Relaxed structures from a DFT study of W on Si's site near the interface of Si4O5N2 on Si(001)

They can include metastable forms and reference structures, such as a clean host or a free molecule. Learned potentials proposed many of the starting structures, and made any amorphous part.

A periodic cell (H6N22O54Si153W, charge -2, net moment 2 μB), relaxed in r2SCAN:
236
Lattice="11.5491 0 0 0 11.5491 0 -0.5436 -0.5228 28.8671" pbc="T T T"
O 10.618 4.461 0.044
O 0.567 11.326 0.125
O 10.884 7.44 0.199
O 3.394 11.29 0.353
Si 2.068 3.668 0.53
O 5.099 6.048 0.592
Si 4.545 7.571 0.661
Si 5.031 11.25 0.659
Si 5.145 3.315 0.803
Si 9.26 3.917 0.791
Si 2.244 7.635 1.041
Si 9.447 7.591 1.078
Si 1.906 11.374 1.085
Si 9.599 1.753 1.782
O 5.546 8.073 1.844
Si 5.415 5.26 2.043
Si 1.767 5.563 2.042
Si 9.416 9.744 1.993
Si 5.495 1.493 2.122
Si 1.829 1.894 2.143
Si 9.286 5.653 2.322
Si 5.56 9.65 2.345
Si 1.749 9.471 2.391
Si 7.603 1.67 3.239
Si 11.37 1.842 3.387
Si 11.363 5.59 3.443
Si 3.607 5.59 3.525
Si 7.307 5.633 3.486
Si 11.229 9.45 3.486
Si 7.612 9.555 3.49
Si 3.669 1.739 3.584
Si 3.649 9.568 3.727
Si 7.49 3.622 4.715
Si 11.367 3.698 4.833
Si 11.342 7.525 4.828
Si 7.413 7.587 4.821
Si 11.352 11.43 4.767
Si 7.552 11.451 4.829
Si 3.685 3.686 4.9
Si 3.671 7.529 4.9
Si 3.621 -0.087 5.027
Si 9.464 -0.103 6.183
Si 1.73 3.679 6.224
Si 5.632 3.655 6.204
Si 9.408 3.694 6.151
Si 1.709 7.533 6.207
Si 9.389 7.524 6.155
Si 1.651 11.431 6.242
Si 5.628 11.429 6.223
Si 5.576 7.544 6.263
Si 9.414 5.617 7.543
Si 1.7 9.479 7.541
Si 9.431 9.482 7.508
Si 1.712 1.776 7.604
Si 5.603 1.763 7.598
Si 9.443 1.79 7.565
Si 1.736 5.617 7.581
Si 5.616 5.595 7.575
Si 5.586 9.495 7.576
Si 3.661 1.748 8.926
Si 7.525 1.756 8.938
Si 3.676 5.606 8.937
Si 7.524 5.619 8.946
Si 11.347 5.618 8.929
Si 3.628 9.498 8.893
Si 7.526 9.495 8.909
Si 11.345 9.486 8.904
Si 11.354 1.776 8.954
Si -0.181 -0.162 10.314
Si 3.648 -0.167 10.298
Si 7.518 -0.16 10.322
Si -0.177 3.686 10.299
Si 3.67 3.66 10.28
Si 7.517 3.674 10.275
Si -0.177 7.581 10.268
Si 3.654 7.585 10.258
Si 7.526 7.579 10.272
Si 1.762 3.645 11.649
Si 9.432 3.635 11.617
Si 5.596 3.676 11.63
Si 9.459 7.6 11.622
Si 5.583 7.653 11.606
Si 1.754 -0.173 11.695
Si 5.562 -0.164 11.665
Si 9.452 -0.158 11.684
Si 1.744 7.551 11.655
Si 9.482 5.608 12.838
Si 5.543 5.688 12.844
Si 5.569 1.753 13.018
Si 1.756 5.58 12.965
Si 1.745 1.746 13.072
Si 9.445 1.754 13.059
Si 1.806 9.454 13.078
Si 5.619 9.516 13.108
Si 9.45 9.486 13.072
Si 7.52 5.768 14.043
Si -0.213 5.429 14.248
Si 3.703 5.664 14.306
Si -0.185 1.7 14.448
Si 7.485 1.719 14.386
Si 3.684 1.805 14.437
Si -0.149 9.409 14.397
Si 3.718 9.45 14.525
Si 7.561 9.614 14.516
Si 7.34 3.854 15.291
Si -0.117 7.353 15.525
Si 7.538 7.539 15.594
Si 3.628 3.798 15.746
Si -0.175 -0.249 15.811
Si 3.755 -0.109 15.813
Si -0.254 3.605 15.837
Si 3.749 7.463 15.87
Si 7.638 -0.025 16.055
Si 9.083 3.852 16.75
Si 5.637 4.438 16.804
Si 9.499 7.074 16.774
Si 1.701 6.857 16.911
Si 1.765 0.18 17.009
H 1.738 1.677 17.02
Si 5.794 6.789 16.954
Si 1.718 4.36 17.056
Si 5.602 -0.054 17.307
N 9.301 5.42 17.419
Si 9.697 -0.051 17.478
O 8.325 2.749 17.783
O 1.398 7.817 18.218
O 5.388 10.098 18.211
N 5.675 1.331 18.43
O 6.059 3.942 18.353
N 9.793 7.626 18.412
O 10.264 1.093 18.545
O 2.005 3.701 18.545
O 6.3 6.967 18.515
O 9.482 10.225 18.465
Si 6.922 2.589 18.607
Si 9.722 6 18.951
Si 1.871 -0.062 19.336
Si 9.405 8.924 19.42
O 11.152 5.437 19.467
N 3.584 -0.118 19.613
O 3.443 8.65 19.563
Si 4.453 9.926 19.553
Si 1.832 8.355 19.67
Si 4.566 1.306 19.793
N 1.074 1.476 19.943
Si 7.157 7.054 19.894
Si 10.897 1.304 20.044
Si 1.948 3.029 20.024
N 7.819 8.658 20.017
N 1.202 9.974 19.992
O 7.425 2.314 20.111
N 8.509 5.925 20.128
N 3.513 2.516 20.563
O 1.378 7.092 20.672
O 7.587 -0.306 20.804
Si 0.465 5.69 20.829
O 10.4 9.011 20.751
O 5.438 9.7 20.815
O 10.661 -0.02 20.938
O 10.163 2.493 20.872
H 6.161 6.825 20.94
O 1.347 4.281 20.966
Si 7.043 9.74 21.076
Si 7.08 1.18 21.24
Si -0.052 10.163 21.157
N 5.397 1.147 21.343
Si 9.038 5.656 21.741
N 10.774 5.857 22.041
H 2.924 0.526 22.08
Si 3.91 1.609 22.073
Si 9.284 2.691 22.248
O 8.626 4.162 22.201
O 8.042 1.651 22.452
O 8.123 6.719 22.547
O 7.351 9.283 22.608
O 0.681 10.267 22.601
Si 7.268 7.831 23.339
O 5.679 7.451 23.376
O 10.243 2.535 23.521
O 3.997 2.048 23.634
Si 10.986 6.171 23.74
H 1.094 4.584 23.922
O 10.853 7.762 24.038
Si 1.086 10.854 24.091
N 0.876 5.478 24.346
O 3.273 8.132 24.332
O 2.574 -0.068 24.355
O 0.077 0.513 24.37
H 7.11 4.412 24.37
O 9.652 5.564 24.459
Si 4.746 7.545 24.702
Si 10.631 1.681 24.843
Si 3.628 1.049 24.916
N 7.876 7.776 24.931
N 0.917 9.504 25.11
N 7.141 4.99 25.197
Si 10.932 8.781 25.311
O 9.819 9.95 25.268
O 4.959 0.294 25.433
O 4.64 6.063 25.386
Si 8.42 6.115 25.365
O 9.317 0.977 25.491
Si 2.242 8.54 25.546
O -0.152 2.703 25.826
N 5.417 8.653 25.829
Si 1.353 5.596 26.02
Si 7.101 8.872 26.041
N 7.32 10.6 25.977
O 3.069 1.989 26.101
Si 8.966 11.06 26.115
Si 5.766 5.185 26.197
O 1.863 7.122 26.211
O 2.515 4.511 26.365
O 3.007 9.438 26.637
Si 5.988 -0.052 26.668
O 10.867 7.965 26.691
N 5.14 3.704 26.805
Si 3.435 3.329 26.991
N 8.893 6.186 26.985
N 0.052 5.341 27.088
Si 4.491 9.136 27.184
O 6.521 1.336 27.313
O 6.317 6.071 27.448
Si 10.482 6.572 27.478
W -0.247 3.372 27.627
O 7.478 8.42 27.55
O 9.339 10.971 27.68
N 5.164 10.558 27.892
Si 6.135 2.796 27.961
Si 7.65 6.843 27.994
O 10.736 1.554 28.102
O 4.371 7.922 28.227
O 7.55 3.429 28.467
H 1.201 7.333 28.54
N 3.14 3.011 28.675
Si 10.235 0.197 28.792

A periodic cell (H6N22O54Si153W, charge -3, net moment 3 μB), relaxed in r2SCAN:
236
Lattice="11.5491 0 0 0 11.5491 0 -0.5436 -0.5228 28.8671" pbc="T T T"
O 10.663 4.436 0.125
O 0.57 11.341 0.117
O 10.885 7.438 0.2
O 3.393 11.294 0.351
Si 2.056 3.677 0.512
O 5.103 6.052 0.596
Si 4.543 7.573 0.665
Si 5.03 11.256 0.661
Si 5.148 3.321 0.805
Si 9.278 3.912 0.797
Si 2.243 7.632 1.048
Si 9.449 7.585 1.082
Si 1.904 11.384 1.084
Si 9.594 1.747 1.783
O 5.548 8.08 1.842
Si 5.414 5.264 2.049
Si 1.77 5.556 2.046
Si 9.416 9.741 1.994
Si 5.494 1.498 2.123
Si 1.827 1.906 2.138
Si 9.281 5.649 2.325
Si 5.559 9.655 2.347
Si 1.747 9.476 2.386
Si 7.602 1.671 3.243
Si 11.369 1.841 3.384
Si 11.361 5.594 3.443
Si 3.604 5.594 3.53
Si 7.305 5.637 3.491
Si 11.23 9.45 3.488
Si 7.612 9.557 3.493
Si 3.664 1.743 3.581
Si 3.645 9.572 3.726
Si 7.487 3.623 4.719
Si 11.364 3.698 4.83
Si 11.342 7.525 4.83
Si 7.41 7.59 4.825
Si 11.353 11.432 4.768
Si 7.549 11.452 4.832
Si 3.684 3.688 4.902
Si 3.671 7.535 4.904
Si 3.62 -0.083 5.025
Si 9.464 -0.103 6.184
Si 1.727 3.68 6.222
Si 5.63 3.657 6.208
Si 9.406 3.695 6.15
Si 1.708 7.534 6.21
Si 9.388 7.526 6.157
Si 1.651 11.431 6.244
Si 5.626 11.429 6.224
Si 5.574 7.549 6.267
Si 9.412 5.618 7.542
Si 1.701 9.48 7.545
Si 9.431 9.483 7.51
Si 1.71 1.778 7.603
Si 5.601 1.763 7.599
Si 9.441 1.791 7.564
Si 1.734 5.617 7.58
Si 5.612 5.596 7.576
Si 5.586 9.498 7.581
Si 3.658 1.748 8.927
Si 7.524 1.756 8.939
Si 3.673 5.605 8.938
Si 7.521 5.62 8.947
Si 11.345 5.619 8.931
Si 3.627 9.498 8.899
Si 7.527 9.496 8.913
Si 11.344 9.488 8.908
Si 11.352 1.777 8.954
Si -0.183 -0.159 10.317
Si 3.647 -0.166 10.302
Si 7.519 -0.161 10.325
Si -0.178 3.687 10.301
Si 3.668 3.659 10.282
Si 7.515 3.675 10.276
Si -0.178 7.581 10.27
Si 3.652 7.581 10.261
Si 7.526 7.579 10.274
Si 1.76 3.644 11.65
Si 9.431 3.636 11.618
Si 5.595 3.676 11.628
Si 9.458 7.601 11.622
Si 5.582 7.651 11.604
Si 1.753 -0.173 11.697
Si 5.562 -0.166 11.667
Si 9.451 -0.158 11.688
Si 1.743 7.55 11.653
Si 9.482 5.609 12.838
Si 5.544 5.686 12.843
Si 5.567 1.754 13.018
Si 1.754 5.581 12.964
Si 1.745 1.747 13.075
Si 9.443 1.754 13.062
Si 1.805 9.452 13.075
Si 5.617 9.513 13.11
Si 9.447 9.487 13.077
Si 7.518 5.766 14.045
Si -0.212 5.431 14.249
Si 3.703 5.665 14.306
Si 7.482 1.72 14.39
Si 3.686 1.806 14.439
Si -0.148 9.408 14.399
Si -0.187 1.702 14.451
Si 3.713 9.447 14.526
Si 7.558 9.611 14.523
Si 7.336 3.855 15.295
Si -0.12 7.352 15.527
Si 7.532 7.534 15.595
Si 3.629 3.799 15.747
Si -0.181 -0.249 15.81
Si 3.755 -0.11 15.811
Si -0.252 3.61 15.837
Si 3.744 7.462 15.872
Si 7.64 -0.03 16.053
Si 9.084 3.852 16.748
Si 5.636 4.44 16.805
Si 9.495 7.077 16.769
Si 1.697 6.852 16.905
Si 1.763 0.181 17.004
H 1.732 1.678 17.025
Si 1.716 4.366 17.049
Si 5.79 6.784 16.952
Si 5.603 -0.056 17.303
N 9.299 5.42 17.419
Si 9.695 -0.05 17.475
O 8.325 2.752 17.789
O 1.398 7.817 18.216
O 5.39 10.099 18.216
N 5.675 1.328 18.43
O 6.054 3.941 18.357
N 9.791 7.627 18.412
O 2.003 3.703 18.541
O 6.299 6.968 18.516
O 9.482 10.229 18.471
O 10.262 1.091 18.55
Si 6.92 2.59 18.605
Si 9.721 6.001 18.947
Si 1.869 -0.063 19.328
Si 9.405 8.925 19.419
O 11.149 5.437 19.47
N 3.582 -0.119 19.616
O 3.443 8.649 19.568
Si 4.452 9.926 19.555
Si 1.831 8.355 19.664
Si 4.565 1.305 19.789
N 1.073 1.476 19.943
Si 7.157 7.054 19.891
Si 10.897 1.302 20.045
Si 1.947 3.03 20.018
N 7.819 8.659 20.018
N 1.2 9.973 19.985
O 7.42 2.315 20.112
N 8.509 5.926 20.128
N 3.512 2.516 20.56
O 1.378 7.093 20.672
O 7.585 -0.306 20.807
Si 0.465 5.69 20.829
O 10.4 9.011 20.752
O 5.436 9.7 20.819
O 10.666 -0.02 20.947
O 10.158 2.491 20.869
H 6.164 6.825 20.941
O 1.348 4.282 20.964
Si 7.043 9.739 21.076
Si 7.075 1.18 21.239
Si -0.048 10.16 21.154
N 5.393 1.144 21.342
Si 9.04 5.657 21.74
N 10.774 5.856 22.043
H 2.917 0.528 22.078
Si 3.906 1.608 22.069
Si 9.279 2.69 22.246
O 8.624 4.163 22.198
O 8.033 1.654 22.452
O 8.126 6.719 22.548
O 7.353 9.283 22.609
O 0.695 10.251 22.595
Si 7.271 7.831 23.34
O 5.681 7.452 23.376
O 10.238 2.53 23.514
O 3.996 2.046 23.631
Si 10.989 6.167 23.742
H 1.075 4.565 23.937
O 10.858 7.758 24.042
Si 1.085 10.851 24.084
O 0.063 0.499 24.342
N 0.882 5.474 24.343
O 3.279 8.136 24.329
O 2.57 -0.064 24.354
H 7.119 4.403 24.377
O 9.653 5.561 24.457
Si 4.75 7.546 24.703
Si 10.637 1.68 24.837
Si 3.628 1.05 24.916
N 7.877 7.774 24.933
N 0.919 9.504 25.108
N 7.144 4.989 25.198
Si 10.935 8.778 25.314
O 9.818 9.943 25.266
O 4.959 0.29 25.429
O 4.646 6.063 25.384
Si 8.424 6.113 25.368
O 9.321 0.969 25.483
Si 2.246 8.541 25.543
O -0.134 2.696 25.798
N 5.42 8.653 25.831
Si 1.358 5.595 26.019
Si 7.104 8.872 26.044
N 7.321 10.599 25.974
O 3.078 1.991 26.1
Si 8.969 11.058 26.114
Si 5.769 5.183 26.199
O 1.868 7.123 26.203
O 2.53 4.518 26.358
O 3.01 9.441 26.634
Si 5.988 -0.052 26.667
O 10.87 7.967 26.696
N 5.145 3.705 26.808
Si 3.435 3.33 26.995
N 8.899 6.185 26.986
N 0.061 5.346 27.083
Si 4.492 9.137 27.186
O 6.518 1.337 27.311
O 6.322 6.072 27.446
Si 10.491 6.568 27.48
W -0.235 3.368 27.622
O 7.482 8.419 27.55
O 9.336 10.955 27.679
N 5.165 10.559 27.892
Si 6.146 2.799 27.966
Si 7.657 6.841 27.997
O 10.697 1.554 28.067
O 4.368 7.921 28.226
O 7.569 3.423 28.461
H 1.207 7.329 28.544
N 3.145 3.016 28.678
Si 10.23 0.203 28.782

A periodic cell (H6N22O54Si153W, charge -2), relaxed in r2SCAN:
236
Lattice="11.5491 0 0 0 11.5491 0 -0.5436 -0.5228 28.8671" pbc="T T T"
O 0.569 11.32 0.132
O 10.877 7.44 0.194
O 3.394 11.286 0.346
Si 2.074 3.666 0.538
O 5.093 6.04 0.583
Si 4.544 7.565 0.653
Si 5.031 11.245 0.658
Si 5.133 3.301 0.8
Si 9.234 3.936 0.779
Si 2.244 7.633 1.033
Si 9.44 7.603 1.071
Si 1.913 11.369 1.09
Si 9.605 1.77 1.776
O 5.548 8.067 1.834
Si 5.406 5.249 2.033
Si 1.75 5.565 2.03
Si 9.419 9.753 1.99
Si 5.498 1.485 2.12
Si 1.853 1.888 2.15
Si 9.279 5.666 2.317
Si 5.558 9.643 2.34
Si 1.751 9.466 2.389
Si 7.604 1.675 3.234
Si 11.383 1.846 3.381
Si 11.355 5.587 3.44
Si 3.598 5.571 3.514
Si 7.298 5.624 3.479
Si 11.231 9.449 3.483
Si 7.61 9.555 3.484
Si 3.68 1.721 3.594
Si 3.65 9.559 3.725
Si 7.489 3.618 4.716
Si 11.368 3.696 4.831
Si 11.339 7.523 4.824
Si 7.412 7.584 4.811
Si 7.559 11.449 4.825
Si 11.358 11.431 4.761
Si 3.685 3.675 4.898
Si 3.664 7.518 4.891
Si 3.632 11.448 5.034
Si 9.408 3.69 6.149
Si 9.47 -0.106 6.18
Si 1.731 3.676 6.223
Si 5.631 3.652 6.205
Si 1.708 7.527 6.205
Si 9.387 7.519 6.151
Si 1.656 11.428 6.239
Si 5.638 11.421 6.224
Si 5.573 7.537 6.253
Si 9.415 5.614 7.541
Si 1.701 9.475 7.538
Si 9.436 9.478 7.506
Si 1.714 1.773 7.602
Si 5.607 1.758 7.595
Si 9.445 1.786 7.563
Si 1.737 5.613 7.58
Si 5.616 5.592 7.573
Si 5.593 9.486 7.572
Si 3.663 1.745 8.923
Si 7.527 1.752 8.936
Si 3.678 5.605 8.936
Si 7.525 5.616 8.945
Si 11.348 5.615 8.929
Si 3.631 9.495 8.889
Si 7.531 9.486 8.908
Si 11.348 9.481 8.904
Si 11.357 1.772 8.953
Si -0.179 -0.166 10.312
Si 3.651 -0.17 10.296
Si 7.521 -0.166 10.319
Si -0.174 3.684 10.299
Si 3.673 3.657 10.278
Si 7.519 3.671 10.275
Si -0.173 7.578 10.269
Si 3.657 7.583 10.258
Si 7.533 7.574 10.273
Si 1.765 3.642 11.648
Si 9.435 3.633 11.617
Si 5.599 3.674 11.628
Si 9.464 7.596 11.623
Si 5.586 7.651 11.605
Si 1.758 -0.176 11.693
Si 5.566 -0.167 11.663
Si 9.454 -0.162 11.682
Si 1.747 7.549 11.655
Si 9.487 5.605 12.839
Si 5.547 5.685 12.843
Si 5.572 1.75 13.018
Si 1.761 5.578 12.965
Si 1.749 1.744 13.072
Si 9.447 1.751 13.059
Si 1.808 9.453 13.077
Si 5.623 9.515 13.108
Si 9.454 9.484 13.073
Si 7.524 5.765 14.043
Si -0.207 5.428 14.25
Si 3.707 5.663 14.307
Si -0.181 1.699 14.448
Si 7.488 1.718 14.388
Si 3.688 1.803 14.438
Si -0.145 9.409 14.4
Si 3.721 9.449 14.525
Si 7.565 9.613 14.518
Si 7.342 3.852 15.293
Si -0.113 7.353 15.527
Si 7.541 7.536 15.593
Si 3.632 3.797 15.748
Si -0.172 -0.247 15.814
Si 3.759 -0.11 15.815
Si -0.248 3.605 15.837
Si 3.751 7.463 15.87
Si 7.644 -0.027 16.057
Si 9.088 3.852 16.749
Si 5.64 4.437 16.807
Si 9.501 7.074 16.772
Si 1.703 6.858 16.913
Si 1.769 0.178 17.013
H 1.744 1.676 17.029
Si 5.796 6.787 16.953
Si 1.721 4.361 17.057
Si 5.607 -0.054 17.308
N 9.304 5.419 17.419
Si 9.702 -0.046 17.482
O 8.33 2.75 17.787
O 1.401 7.819 18.222
O 5.391 10.099 18.215
N 5.682 1.33 18.435
O 6.063 3.942 18.358
N 9.795 7.627 18.413
O 2.008 3.703 18.548
O 6.301 6.97 18.514
O 9.491 10.229 18.47
O 10.264 1.099 18.553
Si 6.928 2.59 18.61
Si 9.722 6 18.95
Si 1.874 -0.061 19.34
Si 9.409 8.925 19.421
O 11.152 5.436 19.468
N 3.588 -0.115 19.619
O 3.445 8.652 19.569
Si 4.455 9.928 19.556
Si 1.834 8.357 19.673
Si 4.572 1.308 19.795
N 1.077 1.477 19.95
Si 7.158 7.057 19.891
Si 1.951 3.03 20.026
N 7.822 8.661 20.017
N 1.206 9.976 20.003
Si 10.901 1.307 20.05
O 7.434 2.317 20.116
N 8.508 5.925 20.128
N 3.517 2.518 20.566
O 1.379 7.093 20.676
O 7.593 -0.303 20.808
Si 0.465 5.691 20.828
O 10.402 9.012 20.755
O 5.441 9.703 20.818
O 10.658 -0.018 20.941
O 10.178 2.495 20.894
H 6.163 6.83 20.939
O 1.349 4.283 20.97
Si 7.046 9.743 21.075
Si 7.088 1.184 21.244
Si -0.053 10.166 21.161
N 5.404 1.153 21.348
Si 9.036 5.657 21.739
N 10.771 5.859 22.04
H 2.932 0.526 22.084
Si 3.915 1.612 22.073
O 8.629 4.163 22.208
Si 9.29 2.695 22.263
O 8.051 1.651 22.46
O 8.12 6.716 22.549
O 7.353 9.285 22.608
O 0.667 10.285 22.613
Si 7.263 7.833 23.334
O 5.673 7.456 23.372
O 3.994 2.054 23.635
O 10.239 2.55 23.552
Si 10.979 6.176 23.735
H 1.124 4.613 23.891
O 10.847 7.769 24.031
Si 1.082 10.863 24.101
N 0.866 5.48 24.347
O 3.262 8.127 24.334
O 2.573 -0.066 24.357
O 0.09 0.535 24.404
H 7.1 4.424 24.36
O 9.65 5.571 24.462
Si 4.74 7.548 24.697
Si 3.623 1.056 24.914
Si 10.627 1.689 24.866
N 7.87 7.78 24.928
N 0.911 9.508 25.114
N 7.137 4.991 25.194
Si 10.926 8.784 25.306
O 9.816 9.957 25.267
O 4.953 0.305 25.438
O 4.637 6.066 25.38
Si 8.413 6.12 25.362
O 9.316 0.984 25.513
Si 2.232 8.535 25.548
N 5.41 8.659 25.821
O -0.159 2.706 25.879
Si 1.337 5.591 26.019
Si 7.094 8.876 26.036
N 7.317 10.604 25.976
O 3.051 1.999 26.093
Si 8.962 11.06 26.121
Si 5.761 5.187 26.192
O 1.84 7.121 26.213
O 2.519 4.527 26.353
O 3 9.433 26.639
Si 5.984 -0.049 26.669
O 10.856 7.963 26.684
N 5.132 3.706 26.797
Si 3.427 3.339 26.982
N 8.882 6.19 26.983
N 0.031 5.325 27.086
Si 4.486 9.136 27.181
O 6.522 1.338 27.312
O 6.309 6.072 27.445
Si 10.472 6.573 27.473
O 7.467 8.425 27.545
W -0.266 3.356 27.665
O 9.339 10.969 27.685
N 5.161 10.557 27.889
Si 6.118 2.794 27.955
Si 7.64 6.849 27.991
O 10.761 1.538 28.113
O 4.37 7.918 28.219
O 7.53 3.441 28.459
H 1.192 7.317 28.532
N 3.13 3.007 28.662
Si 10.232 0.181 28.808
O 10.038 3.986 28.842

A periodic cell (H6N22O54Si153W, charge -2), relaxed in r2SCAN:
236
Lattice="11.5491 0 0 0 11.5491 0 -0.5436 -0.5228 28.8671" pbc="T T T"
O 10.924 7.319 0.186
O 0.404 11.176 0.331
O 3.31 11.31 0.311
Si 10.329 11.422 0.512
Si 2.081 3.676 0.57
O 5.138 6.043 0.594
Si 4.951 11.264 0.625
Si 9.241 3.897 0.735
Si 4.574 7.559 0.654
Si 5.12 3.308 0.8
Si 9.481 7.465 1.02
Si 2.275 7.639 1.025
Si 1.853 11.358 1.123
Si 9.558 1.785 1.825
O 5.56 8.091 1.837
Si 5.43 5.244 2.042
Si 1.787 5.581 2.037
Si 9.55 9.599 1.976
Si 5.462 1.488 2.115
Si 1.806 1.897 2.14
Si 9.298 5.587 2.333
Si 5.543 9.68 2.296
Si 1.843 9.456 2.42
Si 7.563 1.741 3.251
Si 11.361 1.874 3.398
Si 11.384 5.589 3.437
Si 7.617 9.668 3.406
Si 3.623 5.6 3.518
Si 7.31 5.653 3.477
Si 11.343 9.469 3.523
Si 3.647 1.742 3.582
Si 3.711 9.579 3.768
Si 7.47 3.663 4.741
Si 11.366 -0.082 4.782
Si 7.57 -0.04 4.822
Si 11.351 7.519 4.831
Si 7.466 7.648 4.753
Si 3.679 3.695 4.894
Si 11.369 3.718 4.852
Si 3.703 7.531 4.908
Si 3.638 -0.066 5.042
Si 5.647 -0.101 6.226
Si 9.473 -0.088 6.187
Si 1.736 3.694 6.232
Si 5.618 3.683 6.214
Si 9.403 3.715 6.156
Si 9.4 7.548 6.151
Si 1.731 7.551 6.203
Si 5.629 7.584 6.234
Si 1.669 -0.104 6.254
Si 9.418 5.638 7.539
Si 1.708 9.491 7.545
Si 9.442 9.499 7.509
Si 1.721 1.793 7.61
Si 5.615 1.784 7.598
Si 9.449 1.808 7.565
Si 1.742 5.636 7.579
Si 5.637 5.631 7.559
Si 5.607 9.515 7.571
Si 3.672 1.76 8.927
Si 7.532 1.769 8.939
Si 3.692 5.64 8.924
Si 7.531 5.635 8.947
Si 11.351 5.636 8.926
Si 3.643 9.51 8.89
Si 7.537 9.507 8.912
Si 11.352 9.497 8.909
Si 11.36 1.787 8.955
Si 3.656 -0.156 10.299
Si -0.177 -0.149 10.317
Si 7.525 -0.148 10.325
Si -0.17 3.701 10.296
Si 3.684 3.683 10.266
Si 7.525 3.687 10.275
Si -0.172 7.593 10.272
Si 3.659 7.602 10.264
Si 7.533 7.591 10.276
Si 9.44 3.644 11.616
Si 1.773 3.657 11.638
Si 5.602 3.686 11.625
Si 9.464 7.609 11.624
Si 5.589 7.662 11.608
Si 1.76 -0.165 11.691
Si 5.568 -0.158 11.665
Si 9.456 -0.15 11.686
Si 1.748 7.561 11.655
Si 9.487 5.615 12.837
Si 5.547 5.693 12.843
Si 5.571 1.76 13.013
Si 1.761 5.587 12.962
Si 1.752 1.756 13.065
Si 9.448 1.762 13.058
Si 1.805 9.462 13.076
Si 5.622 9.524 13.111
Si 9.453 9.494 13.074
Si 7.524 5.768 14.043
Si -0.209 5.431 14.247
Si 3.705 5.667 14.306
Si -0.18 1.704 14.444
Si 7.485 1.72 14.385
Si 3.687 1.808 14.436
Si -0.147 9.414 14.401
Si 3.716 9.452 14.524
Si 7.563 9.615 14.52
Si 7.335 3.853 15.29
Si -0.118 7.354 15.524
Si 7.536 7.537 15.594
Si 3.626 3.799 15.745
Si -0.182 -0.242 15.813
Si 3.751 -0.108 15.811
Si -0.253 3.607 15.834
Si 3.745 7.465 15.869
Si 7.636 -0.027 16.056
Si 9.079 3.843 16.745
Si 5.634 4.437 16.803
Si 9.495 7.067 16.768
Si 5.789 6.784 16.949
Si 1.699 6.851 16.905
Si 1.76 0.18 17.008
H 1.734 1.677 17.035
Si 1.714 4.359 17.054
Si 5.597 -0.058 17.304
N 9.296 5.411 17.413
Si 9.69 -0.055 17.484
O 8.32 2.745 17.788
O 1.391 7.809 18.215
O 5.386 10.095 18.212
N 5.666 1.325 18.43
O 6.053 3.938 18.354
N 9.786 7.612 18.411
O 1.994 3.694 18.545
O 6.29 6.963 18.513
O 9.482 10.213 18.466
O 10.243 1.08 18.572
Si 6.915 2.584 18.607
Si 9.712 5.987 18.944
Si 1.86 -0.074 19.332
Si 9.401 8.91 19.416
O 11.142 5.421 19.462
Si 4.447 9.917 19.55
N 3.574 -0.129 19.611
O 3.44 8.639 19.561
Si 1.829 8.344 19.664
Si 4.553 1.297 19.786
N 1.061 1.463 19.949
Si 7.149 7.042 19.887
Si 1.933 3.018 20.021
N 7.814 8.645 20.017
N 1.197 9.96 19.992
Si 10.887 1.282 20.065
O 7.412 2.305 20.114
N 8.496 5.905 20.122
N 3.497 2.503 20.563
O 1.373 7.08 20.668
O 10.395 8.989 20.75
O 7.577 -0.317 20.803
Si 0.456 5.682 20.82
O 5.43 9.687 20.814
O 10.155 2.46 20.913
H 6.155 6.814 20.937
O 10.664 -0.043 20.963
O 1.333 4.27 20.968
Si 7.036 9.727 21.07
Si 7.057 1.166 21.235
Si -0.054 10.134 21.158
N 5.376 1.129 21.34
Si 9.027 5.635 21.732
N 10.76 5.859 22.028
H 2.9 0.505 22.075
Si 3.887 1.588 22.066
O 8.628 4.142 22.211
Si 9.254 2.658 22.273
O 7.996 1.637 22.463
O 8.113 6.694 22.545
O 7.346 9.268 22.605
O 0.677 10.205 22.608
Si 7.261 7.814 23.327
O 5.671 7.433 23.367
O 3.967 2.018 23.634
O 10.167 2.46 23.574
Si 10.968 6.162 23.724
H 1.08 4.581 23.85
O 10.807 7.745 24.07
Si 1.072 10.794 24.096
H 7.1 4.39 24.345
N 0.859 5.457 24.31
O 3.265 8.097 24.333
O 2.552 -0.108 24.36
O 0.038 0.436 24.37
O 9.644 5.529 24.437
Si 4.745 7.526 24.694
Si 3.615 1.006 24.906
Si 10.627 1.619 24.875
N 7.868 7.753 24.923
N 0.912 9.448 25.126
N 7.134 4.961 25.177
Si 8.415 6.085 25.339
O 4.958 0.251 25.401
O 4.641 6.048 25.385
Si 10.933 8.729 25.368
O 9.829 9.904 25.453
Si 2.229 8.468 25.552
O 9.375 0.932 25.663
O -0.102 2.673 25.785
N 5.418 8.644 25.816
Si 1.329 5.517 25.985
Si 7.103 8.854 26.033
N 7.323 10.583 26.011
O 3.079 1.923 26.121
Si 5.762 5.155 26.18
O 1.856 7.042 26.202
O 2.518 4.451 26.289
Si 8.964 11.024 26.269
Si 5.966 -0.074 26.655
O 10.911 7.872 26.725
O 2.988 9.363 26.653
N 5.123 3.681 26.79
Si 3.42 3.295 26.968
N 8.907 6.147 26.955
N 0.057 5.21 27.07
Si 4.486 9.108 27.173
O 6.491 1.314 27.305
O 6.33 6.036 27.43
Si 10.515 6.452 27.461
O 7.487 8.389 27.544
W -0.27 3.151 27.647
N 5.121 10.549 27.878
O 9.201 10.924 27.865
Si 6.095 2.77 27.95
Si 7.668 6.804 27.953
O 10.92 1.545 28.166
O 4.415 7.89 28.213
O 7.503 3.413 28.459
H 1.207 7.388 28.543
N 3.119 3.022 28.663
O 10.002 3.931 28.79
